Within r2SCAN+rVV10, YInSeS [R3m] is found to have a closest Y–S contact distance of 2.70 Å, a closest Y–Se contact distance of 2.91 Å and a closest In–Se contact distance of 3.10 Å.
AgPaCl₆ [No. 12] was studied in r2SCAN+rVV10, where its closest Pa–Cl contact distance equals 2.54 Å and its closest Ag–Cl contact distance equals 2.68 Å.
ZrCoP [Pnma] was studied in DFT (r2SCAN), where its closest Co–P contact distance equals 2.28 Å and its closest Zr–P contact distance equals 2.66 Å.
layered double perovskite BaLaCo₂O₆ was studied in r2SCAN+U, where its closest Co–O contact distance equals 1.91 Å, its closest La–O contact distance equals 2.65 Å and its closest Ba–O contact distance equals 2.80 Å.
Within DFT (r2SCAN), Cu₄TiS₄ [No. 121] is found to have a closest Ti–S contact distance of 2.29 Å and a closest Cu–S contact distance of 2.31 Å.
AgZnBi [No. 12] was studied in r2SCAN+rVV10, where its Zn–Zn nearest-neighbor distance equals 2.66 Å, its closest Ag–Zn contact distance equals 2.69 Å and its closest Zn–Bi contact distance equals 2.88 Å.
orthorhombic PdSe₂ was studied in r2SCAN+rVV10, where its Se–Se nearest-neighbor distance equals 2.39 Å and its closest Pd–Se contact distance equals 2.45 Å.
Within DFT (r2SCAN), pyrite-type MnSe₂ is found to have a Se–Se nearest-neighbor distance of 2.39 Å and a closest Mn–Se contact distance of 2.70 Å.